Ti2PtNiSi2 in R3m (-1.2% uniaxial strain along [11-20]) was studied in DFT (r2SCAN), where its onset of strong absorption (10 per μm) equals 1.592 eV, its reflectance at 589 nm equals 54.75 %, its refractive index at 589 nm equals 5.812, its extinction coefficient at 589 nm equals 2.230, its refractive index at 193 nm equals 2.037 and its extinction coefficient at 193 nm equals 2.355.

Au2Cu7Sn3 in #156 was studied in vdW-DF-cx, where its density of states within about 0.4 eV of the Fermi level equals 0.333 states/eV per atom.

ZrFePd2 in #139 was studied in DFT-PBEsol, where its density of states within about 0.2 eV of the Fermi level equals 0.722 states/eV per atom, its mean Fermi velocity equals 3.743 10⁵ m/s, its spin polarisation near the Fermi level equals -57.54 %, its shear modulus (Hill average) equals 71.19 GPa, its Young's modulus (Hill average) equals 188.3 GPa and its elastic constant C11 equals 219.7 GPa.

Within hybrid DFT (HSE06), MnFe4Pt3Co4 in #47 (remark: doubtful: it relaxed to a cell whose proportions differ from the given one's by over 8%) is found to have a volume of 13.5 Å³/atom.